r2SCAN meta-GGA predicts that an In atom (bonded to 6 O at 2.10 to 2.31 Å) in amorphous InGaZnO4 with a low mass density of 5.24 g cm⁻³ (pristine structure from quench run 3) (remark: such values missed their lab check, which had only other elements; a learned potential made the glass) has a quadrupole coupling C_Q of ¹¹⁵In of -154 MHz and a field-gradient asymmetry η of 0.17.